Computed values

crystal & case & functional & remark & result \\
\hline
chlorinated monoclinic HfO2(-111), with 2.3 terminal Cl and 6.9 bridging Cl per nm² & recoil ejection of O from the surface, kick 50° from the outward normal at a random open azimuth to the O atom, which has 3 O-Hf bonds to the surface and lies 2.20 Å below the highest atom, 1.31 nm² cell at 0 K & r2SCAN molecular dynamics & not checked against measurements; may be off, as the trajectory didn't conserve energy well & outward kinetic energy left to the O once it has escaped (estimated after a recoil of 14.02 eV) 0.21 eV \\
low quartz (SiO$_{2}$) & point defect Cd$_{Si}$, charge -1, spin 1/2, about C1 symmetry, nucleus: Si with 4 O at 1.60 to 1.62 Å, 3.51 Å from the atom with the most spin & PBEsol on HSE06 geometries & the isotropic part lacks core polarization & isotropic ²⁹Si hyperfine coupling a 2.01 MHz; axial ²⁹Si hyperfine coupling b (A∥ = a + 2b) -0.35 MHz \\